Simulation summary

r²SCAN+rVV10 run on HP2OF5 [P21/m] finished: density = 2.25 g/cm³, energy above competing phases = 50 meV/atom, cohesive energy = 4.08 eV/atom
r²SCAN+U run on ScMnNa2O3F [R3m] finished: density = 3.66 g/cm³, energy above competing phases = 14 meV/atom
PBE run on CrNaP2S6 [P2/c] finished: density = 2.20 g/cm³, energy above competing phases = 9 meV/atom, cohesive energy = 3.62 eV/atom
r²SCAN+rVV10 run on BaTe3 [P-421m] finished: density = 6.16 g/cm³, energy above competing phases = -10 meV/atom, cohesive energy = 3.52 eV/atom
r2SCAN run on Fe3TiScGe [P63mc] finished: density = 6.51 g/cm³, energy above competing phases = 55 meV/atom, states at Fermi level = 0.62 per eV per atom
PBE run on Cr3B4 [Immm] finished: density = 5.93 g/cm³, energy above competing phases = 24 meV/atom, cohesive energy = 5.80 eV/atom, states at Fermi level = 0.68 per eV per atom [experiment: density = 5.76 g/cm³ (orthorhombic)]
r²SCAN+U run on Co2K2O5 [C2/c] finished: density = 3.26 g/cm³
r2SCAN run on SnNi2Hf2 [P4/mbm] finished: density = 11.82 g/cm³, energy above competing phases = 42 meV/atom, cohesive energy = 5.63 eV/atom, states at Fermi level = 0.37 per eV per atom
r²SCAN+U run on TaCoO4 [Cmm2] finished: density = 8.20 g/cm³
PBE run on Cu2BaO4 [I41/a] finished: density = 5.67 g/cm³, energy above competing phases = -19 meV/atom, cohesive energy = 4.28 eV/atom
r²SCAN+rVV10 run on TaOF3 [I4/m] finished: density = 6.40 g/cm³, energy above competing phases = 121 meV/atom, cohesive energy = 6.09 eV/atom
r²SCAN+rVV10 run on AgCrK4As3 [P21/m] finished: density = 3.45 g/cm³, energy above competing phases = 32 meV/atom, cohesive energy = 2.66 eV/atom
r²SCAN+U run on NiLiF4 [Cmc21] finished: density = 3.50 g/cm³
PBEsol run on Bi3Ti5 [P63/mcm] finished: density = 9.06 g/cm³, states at Fermi level = 1.07 per eV per atom
r²SCAN+rVV10 run on CsPd2Hg3 [P6/mmm] finished: density = 10.43 g/cm³, energy above competing phases = 39 meV/atom, cohesive energy = 2.24 eV/atom, states at Fermi level = 0.36 per eV per atom
r2SCAN run on Fe3Co3O8 [C2/m] finished: density = 5.57 g/cm³, energy above competing phases = 16 meV/atom, cohesive energy = 5.12 eV/atom